Cu2ZrSe3 (C2/m) by HSE06 => formation energy from the elements -0.93 eV atom⁻¹
Sc2IrO6 (P321) by r2SCAN => formation energy from the elements -2.44 eV atom⁻¹
MgAu (Pm-3m), no spin by r2SCAN => formation energy from the elements -0.58 eV atom⁻¹
Y3MgIn2 (P-3m1) by r²SCAN+rVV10 => formation energy from the elements -0.52 eV atom⁻¹
elpasolite Cs2AgBiBr6 by optB86b-vdW => formation energy from the elements -1.16 eV atom⁻¹
Ca4ZnO5 (I4) by r2SCAN => formation energy from the elements -2.84 eV atom⁻¹
Cs3As5O9 (P31m) by r2SCAN => formation energy from the elements -1.54 eV atom⁻¹
W7Mo (R-3m) by revTPSS => formation energy from the elements 0.00 eV atom⁻¹
LiEu2Hg (P4/mmm) by r²SCAN+rVV10 => formation energy from the elements -0.32 eV atom⁻¹
CaMgGeO4 (Pnma) by r²SCAN+U => formation energy from the elements -2.77 eV atom⁻¹
InAl2P3 (Cc) by r²SCAN+rVV10 => formation energy from the elements -0.60 eV atom⁻¹
Ag8Cd4PdGe3Te12Se4 (Cm) by r²SCAN+rVV10 => formation energy from the elements -0.17 eV atom⁻¹
ZnGeAsP (Cc) by r2SCAN => formation energy from the elements -0.26 eV atom⁻¹
GaNbO4 (C2/m) by r²SCANh => formation energy from the elements -2.59 eV atom⁻¹
NiPt4Zn3 (I4/mmm) by r2SCAN => formation energy from the elements -0.50 eV atom⁻¹
CrTaO4 (I41md) by r²SCAN+U => formation energy from the elements -2.88 eV atom⁻¹
Mg2CdTe3 (Cc) by r²SCAN+rVV10 => formation energy from the elements -0.86 eV atom⁻¹
Nb3S2 (I4/mmm) by LDA => formation energy from the elements -0.85 eV atom⁻¹
Sr4PdO6 (R-3c) by r2SCAN => formation energy from the elements -2.45 eV atom⁻¹
BaS3 (P21212) by r²SCAN+rVV10 => formation energy from the elements -1.26 eV atom⁻¹
Ba2O(SO4) (C2/m) by r2SCAN => formation energy from the elements -2.50 eV atom⁻¹
LaPr3Ga4O12 (Pm) by HSE06 => formation energy from the elements -2.75 eV atom⁻¹
Al6C3N2 (R-3m) by r²SCANh => formation energy from the elements -0.65 eV atom⁻¹
Ca2LaCd3 (Cmmm) by r2SCAN => formation energy from the elements -0.38 eV atom⁻¹